Computed values

| Formula | Symmetry | Theory | Remark | ΔE_mix vs. P4/mmm LiCa2NSe and P4/mmm NaCa2NSe [meV/atom] |
|---|---|---|---|---|
| NaLi2Ca6N3Se3 | #12 | HSE06 | doubtful: it includes the strain energy of another functional's geometry | -1.156 |